α-cristobalite SiO₂(101) surface with a coverage of 4.9 F/nm², etch step (*O)SiF3 + COF2(g) → *OCOF + SiF4(g) (COF2 breaking the last Si-O back bond; once the site has reacted with 2 HF), 1.63 nm² cell by r2SCAN+rVV10 → ZPE correction to the activation energy from the adsorbed state 0.00 eV, change in zero-point energy from the separated reactants to the transition state 0.03 eV, ZPE correction to the reactant adsorption energy 0.03 eV, ΔZPE of reaction (isolated reactants to isolated products) 0.00 eV
(110) surface of niobium carrying 0.8 F per nm² on the terrace, etch step *NbO + *F → NbOF(g) (the Nb is an adatom, and takes F from the terrace), 1.23 nm² cell by r2SCAN+rVV10 → ZPE correction to E_a -0.02 eV
a-HfO₂ surface, OH coverage 6.7 nm⁻², reaction O-H* + Ti(OiPr)4 → O-Ti(OiPr)3* + iPrOH (first ligand exchange), 1.19 nm² cell by r2SCAN+rVV10 (remark: crowded by its periodic images; one patch of a glass that a learned potential made) → zero-point energy correction to the activation energy from the adsorbed state -0.08 eV, ZPE correction to the apparent activation barrier, measured from the separated reactants -0.07 eV
clean Si(001)-2×1, strained by +1.5% in its plane, reaction Si2H6(g) → SiH3* + SiH3* (dissociative adsorption; the two halves go to the two atoms of one dimer) at whichever two nearby dimer atoms give the lowest path (bare Si and bare Si), 2.44 nm² cell by r2SCAN+rVV10 → zero-point energy correction to the activation energy from the adsorbed state -0.05 eV, ZPE correction to the apparent activation barrier, measured from the separated reactants -0.02 eV, zero-point energy correction to the adsorption energy before reaction 0.03 eV, ZPE contribution to the overall reaction energy, from the separated reactants to the product 0.05 eV